[HSE06] trigonal strontium mercury telluride SrHgTe₂ in P3m1: calculated band gap = 0.58 eV
[HSE06] rhombohedral Zr₈MnZnCa₆O₂₄ in R3: calculated band gap = 4.76 eV